Crystal & Space group & Functional & Spin polarization near E_F [%] & Maximum spin magnetic moment on a single atom [Bohr magnetons] \\
\hline
CoAgCu4 & Cm & DFT-PBE & -61.74 & 1.528 \\